First-principles data

| Crystal | Space group | System | Functional | Result |
|---|---|---|---|---|
| orthorhombic TaAlPt3 | #63 | - | DFT (LDA) | density of states within about 0.2 eV of the Fermi energy 0.337 states/eV per atom |
| orthorhombic CuIr3 | #65 | - | r2SCAN+SOC | density of states within about 0.2 eV of the Fermi energy 1.367 states/eV per atom; avg. Fermi velocity vF 2.931 10⁵ m/s |
| TaMo8 | I4/mmm | +0.75% shear strain between [001] and [100] | DFT-HSE06 | density of states within about 0.2 eV of the Fermi energy 0.393 states/eV per atom; strain energy per atom 0.250 meV atom⁻¹; shear stress σs 0.733 GPa |
| rhombohedral Sn3Si5 | #160 | - | optB88-vdW | density of states within about 0.2 eV of the Fermi energy 0.024 states/eV per atom |
| TaTiMo2 | C2/m | - | DFT-HSE06 | density of states within about 0.2 eV of the Fermi energy 0.838 states/eV per atom; avg. Fermi velocity vF 5.360 10⁵ m/s |
| orthorhombic La3CuGe3 | #44 | - | r2SCAN+SOC | density of states within about 0.2 eV of the Fermi energy 0.784 states/eV per atom |
| GeSn6C | P3m1 | - | AM05 | density of states within about 0.2 eV of the Fermi energy 0.338 states/eV per atom |
| trigonal Si2GeSn | #156 | (10-10) in-plane biaxial strain of -2% | WC | density of states within about 0.2 eV of the Fermi energy 0.147 states/eV per atom |